1. GaAs, $\mathrm{Ga_{As}}$–$\mathrm{H_{i}}$ center, charge 0, spin 1/2, about Cs symmetry, nucleus: As with 4 Ga at 2.44 to 2.47 Å, 3.95 Å from the atom with the most spin, mean of 2 alike: PBEsol on HSE06 geometries (remark: the isotropic part lacks core polarization; in a test radical the isotropic part was over 25% off the all-electron value) A$_{iso}$(⁷⁵As) 23.9 MHz, ⁷⁵As dipolar hyperfine coupling A$_{dip}$ (A∥ = A$_{iso}$ + 2A_dip) 13.5 MHz